Computed values

Task: estimate the PBE+U+D3(BJ) result for the (0001) surface plane of Cu3InO2 (No. 166) (13.1 Å film).
Answer: VBM depth below vacuum 4.46 eV

Q: What does GGA-PBE give for a neutral Mg-on-Zn antisite (site 2 of 2) in Zn2CdMg3O6 (No. 8) (36-atom cell)?
A: The average nearest-neighbor outward relaxation at the defect site is -0.021 Å and the greatest distance moved by any host atom is 0.031 Å.

Task: estimate the GGA-PBE result for the (001) surface plane of Bi2In2Ni3 (No. 12) (10.5 Å film).
Answer: E_vac − EF 3.88 eV

Q: What does PBE+D3 give for SnPbI6 (No. 146)?
A: The me* is 1.09 m0.

Task: estimate the LDA result for N substituting for C in rock-salt ZrC (Fm-3m) (1 in 16).
Answer: D(E) averaged from about 0.4 eV below to about 0.4 eV above EF 0.167 states/eV per atom

Task: estimate the LDA result for a sheet of TiPbCl6 (No. 146) (1 layer) (remark: doubtful).
Answer: CBM depth below vacuum 5.70 eV

Q: What does GGA-PBE give for the (100) surface plane of ordered Zr0.5Ti0.5O2 (No. 12) (5.1 Å film)?
A: The average nearest-neighbor distance is 1.975 Å, the film thickness (nucleus to nucleus) is 3.990 Å and the minimum atomic pair distance r_min is 1.896 Å.

Task: estimate the MACE-MPA-0 (machine-learned potential) result for FeMnB2 (No. 26).
Answer: minimum optical phonon frequency ω_min at the Γ point (imaginary modes negative) 155.9 cm-1